crystal; symmetry; case; method; remark; principal ¹³C hyperfine value (smallest in size) [MHz]; principal ¹³C hyperfine value (middle in size) [MHz]; principal ¹³C hyperfine value (largest in size) [MHz]; core-polarization part of the isotropic ¹³C hyperfine coupling [MHz]
4H-SiC; P6₃mc; defect pair of a P substitutional on C and a vanadium substitutional on Si, 4H polytype, charge 0, spin 1, on the quasi-cubic site of C and the quasi-cubic site of Si, about C3v symmetry, nucleus: C with 4 Si at 1.87 to 1.89 Å, 4.03 Å from the atom with the most spin, mean of 6 alike; HSE06; -; 2.64; 2.80; 4.18; -0.24
C; Fd-3m; Be on C's site next to interstitial H, charge 0, spin 1/2, about Cs symmetry, nucleus: C with 4 C at 1.53 to 1.56 Å, 2.41 Å from the atom with the most spin; HSE06; probably depends on the cell's size; 10.0; 10.2; 25.9; -5.51